First-principles data

With rev-vdW-DF2, we obtain for an ordered monolayer of the carboxylic acid C9H18O2 (R-COOH → RCOO* + H*, R = octyl, H* on a surface anion) on clean RuO<sub>2</sub>(110) surface (Γ = 2.55 molecules nm⁻², 1/cell) (remark: not checked against measurements; r2SCAN+rVV10's magnetism here may be an artefact) a work function of the unfunctionalized surface of 5.70 eV.